Simulation summary

FeIr₃ in Pm3̄m, no. 221, Ga on the Fe site, 1 in 8; r2SCAN meta-GGA (remark: doubtful); near-Fermi-level density of states (DOS, window half-width ≈ 0.4 eV) 0.879 states/eV per atom; M_tot per cell 25.62 μB; maximum spin magnetic moment on a single atom 3.251 μB
KLiZnTe2 in I-4m2, (100) surface, 8.7 Å film; PET-OMat-S (machine-learned potential); specific surface energy 0.25 J/m^2
PdNb₂S₃Se₃ in Cm, no. 8, two-dimensional (2D) nanosheet, 2 layers; DFT-LDA; near-Fermi-level density of states (DOS, window half-width ≈ 0.2 eV) 0.187 states/eV per atom
CrGaSe₃ in Cc, no. 9, Pb on the Cr site, 1 in 6; r2SCAN+rVV10; computed widest DOS gap near the Fermi level EF 0.305 eV; computed energy separation between the highest filled and lowest empty states 0.155 eV
MnAg₃S₄(100) in I4̄2m, no. 121, 11.2 Å film; HSE12s; magnetic moment per atom 0.25 Bohr magnetons per atom
Ba8RhPtAg2 in P2/m, neutral Ba vacancy (next to 2 Ag and 1 Rh), 24-atom cell; HSE06 hybrid DFT; near-Fermi-level density of states (DOS, window half-width ≈ 0.4 eV) 0.562 states/eV per atom
Ta₄MoWO₁₂ in C2/m, no. 12; r2SCAN meta-GGA; mean atomic volume 11.6 A^3/atom
stannite Cu₂HgGeS₄, Re on the Ge site, 1 in 4; GGA-PBEsol (remark: doubtful: the moment doesn't fit the electron count, so bands are partly filled on this k-mesh); M_tot per cell 1.222 μB; maximum spin magnetic moment on a single atom 0.526 μB
Pd2AuCu2 in C2/m, (001) surface, 8.6 Å film; r2SCAN meta-GGA; specific surface energy 1.71 J/m^2
InGaWO₆ in P4̄2₁m, no. 113, neutral Ga on the W site, 36-atom cell; GGA-PBEsol (remark: doubtful: the moment doesn't fit the electron count, so bands are partly filled on this k-mesh); computed widest DOS gap near the Fermi level EF 1.456 eV; computed energy separation between the highest filled and lowest empty states 0.000 eV
MgY₃Pd₂CuAl₂ in Amm2, no. 38, neutral Cu on the Pd site, 36-atom cell, from the pure elements; WC (remark: doubtful: it includes the strain energy of another functional's geometry); formation enthalpy 1.45 eV
Y₂Cu₂O₅(100) in C2/m, no. 12, 11.5 Å film; HSE06 hybrid DFT; near-Fermi-level density of states (DOS, window half-width ≈ 0.2 eV) 0.204 states/eV per atom
YAgSSe in P2₁, no. 4; HSE06 hybrid DFT; mean atomic volume 23.3 A^3/atom
In₇GaAs₆Sb₂ in Pm, no. 6, Hg on the In site (site 6 of 7), 1 in 14; HSE06 hybrid DFT; energy of substitution 1.34 eV
WO₂Cl₂ (tungstyl chloride) in Cc, no. 9; HSE12s (remark: doubtful); harmonic mean of the directional hole effective masses 2.200 m_e
PbSe (lead monoselenide) in P6₃/mmc, no. 194, (112̄0) facet, 4.2 Å film; sX-LDA; computed energy band gap 1.55 eV; vs measured: bulk PbSe (Fm-3m): band gap = 0.28 eV (300 K)
Ga₂SiO₅ in Cmcm, no. 63; GW (G₀W₀@HSE06); computed energy band gap 6.18 eV
Ba₂AuN(112̄0) in R3m, no. 160, 6.0 Å film; BEEF-vdW; ionization potential 2.78 eV
NaLuSO in Fdd2, no. 43; PET-OMAD-S+D3(BJ) (machine-learned potential) (remark: doubtful: the cell's symmetry or starting geometry may have kept it from a lower structure); ΔH_mix relative to NaLuO₂ (I41/amd) and NaLuS₂ (I41/amd) 78.74 meV/atom
In8Te3Se4S in P3m1, neutral Se vacancy (site 4 of 4), 48-atom cell; HSE06+D3(BJ); computed widest DOS gap near the Fermi level EF 0.732 eV; computed energy separation between the highest filled and lowest empty states 0.732 eV
SrPd₂InSn in P4/nmm, no. 129; SevenNet-l3i5 (machine-learned potential); elastic stiffness coefficient c11 79.13 GPa; elastic stiffness coefficient c12 52.66 GPa; elastic stiffness coefficient c13 64.43 GPa; elastic stiffness coefficient c33 87.42 GPa; elastic stiffness coefficient c44 0.18 GPa
Si3CN4 in Pm; PET-MAD-S 1.6 (machine-learned potential); VRH shear modulus G 105.1 GPa; E_Hill 252.1 GPa; maximum phonon frequency at Γ (simulation cell) 1102 cm-1; ΔH_mix relative to CN (Pnnm) and SiN (Pnnm) 157.0 meV/atom; Poisson's ratio (Voigt–Reuss–Hill average) 0.200; speed of sound (longitudinal, polycrystalline) 9.683 km/s
ZrS2Br2 in C2/m, sheet, 3 layers; r2SCAN+D3(BJ)-ATM; ionization potential 6.35 eV
Ga₃SeS₂, two-dimensional (2D) nanosheet; TASK (remark: doubtful); conduction band minimum below the vacuum level 2.78 eV